harmonic transition-state theory on optB88-vdW//rev-vdW-DF2 gives the reaction cyclo[CH2CH2CH2CHCH]* → cyclo[CH2CH2CHCHCH]* + H* on Si-terminated HfSi(210) (axes b < c < a) (remark: the same calculation in rev-vdW-DF2 missed its lab check on barriers) a log10(k1/s⁻¹), forward step, T = 200 °C of 3.5, a log10(k1/s⁻¹), forward step, T = 300 °C of 5.0, a log10(k1/s⁻¹), forward step, T = 400 °C of 6.0, a log₁₀(k_−1/s⁻¹), reverse step, per site with θ = 1 for each reacting adsorbate, T = 300 °C of 9.3 and a reactive sticking coefficient at 300 °C (log10) of -3.5.
harmonic transition-state theory on optB88-vdW//rev-vdW-DF2 gives the step MoCl5* + Si* -> MoCl4* + SiCl* over Mo/Si-terminated tetragonal-phase MoSi2(110) (remark: the same calculation in rev-vdW-DF2 missed its lab check on barriers) a log10 of the forward rate coefficient in s⁻¹ per surface site at 200 °C, for unit coverages of the reactants of 5.4, a log10 of the forward rate coefficient in s⁻¹ per surface site at 300 °C, for unit coverages of the reactants of 6.7, a log10 of the forward rate coefficient in s⁻¹ per surface site at 400 °C, for unit coverages of the reactants of 7.7 and a log₁₀(k_−1/s⁻¹), reverse step, per site with θ = 1 for each reacting adsorbate, T = 300 °C of 5.1.
harmonic transition-state theory on RPBE//rev-vdW-DF2 gives the reaction CH3CH(CH3)OH* → CH3CH(CH2)OH* + H* on Mo(110) precovered with 1.1 PhMe per nm² (1.75 nm² cell) (remark: may be too fast, as any rise to the separated fragments isn't counted) a log10(k1/s⁻¹), forward step, T = 200 °C of 2.8, a log10(k1/s⁻¹), forward step, T = 300 °C of 4.5 and a log10(k1/s⁻¹), forward step, T = 400 °C of 5.7.
harmonic transition-state theory on rev-vdW-DF2 gives the reaction Co(tmeda)(CH3)Cl* + H* → Co(tmeda)Cl* + CH4* on Al/Co-terminated CoAl(110) (tmeda: tetramethylethylenediamine) (remark: this method missed its lab check on barriers; the path's real top is probably higher; only an estimate, as no saddle converged; further bonds break past the saddle) a log10 of the forward rate coefficient in s⁻¹ per surface site at 200 °C, for unit coverages of the reactants of 1.3, a log10 of the forward rate coefficient in s⁻¹ per surface site at 300 °C, for unit coverages of the reactants of 3.6, a log10 of the forward rate coefficient in s⁻¹ per surface site at 400 °C, for unit coverages of the reactants of 5.2 and a log₁₀(k_−1/s⁻¹), reverse step, per site with θ = 1 for each reacting adsorbate, T = 300 °C of -1.4.